First-principles data

Formula  Space group  Functional  Position of the strongest infrared absorption band [cm⁻¹]  IR intensity of the most intense mode [km/mol]  ΣI_IR [km/mol]  Highest LO frequency of the IR-active modes [cm⁻¹]
AlWO4  P21/c  r²SCAN+U and HSE06  431  1327  8042  819
Ta2FePdSn2  I-42d  r2SCAN  278  1368  3997  314
tetragonal MnHfTiO₆ (manganese hafnium titanium oxide)  P4₂nm  r²SCAN+U and HSE06  268  4008  15580  789
trigonal SrNi₂F₆ (strontium nickel fluoride)  P3̄1m  r²SCAN+U and HSE06  368  1065  1807  502